DFT results

| crystal | case | functional | remark | result |
|---|---|---|---|---|
| amorphous InGaZnO4 (cooled at 270 K/ps) | Zn atom (bonded to 4 O; 3.93 Å from the defect) (the lower in coupling of 2 such) at an O vacancy holding one H (charge +1; as H on metal; the missing O was bonded to 1 In, 1 Ga and 2 Zn; nearest metals Zn at 1.6 Å, In at 2.2 Å, Zn at 2.6 Å, Ga at 3.1 Å and In at 3.4 Å) | r²SCAN | such values missed their lab check; a learned potential made the glass; includes a lasting rearrangement of the glass | quadrupole coupling C_Q of ⁶⁷Zn 15.7 MHz; field-gradient asymmetry η 0.59 |
| amorphous In-Ga-Zn oxide (In:Ga:Zn = 1:1:4) | Zn atom (bonded to 4 O; to 5 O without the defect; 2.30 Å from the defect) at interstitial H (charge +1; as a hydroxyl; nearest metals Zn at 2.3 Å, Ga at 2.5 Å, Zn at 2.5 Å, In at 2.6 Å and Zn at 2.9 Å) | HSE06 on r2SCAN geometries | such values missed their lab check; a learned potential made the glass; includes a lasting rearrangement of the glass | quadrupole coupling C_Q of ⁶⁷Zn 19.5 MHz |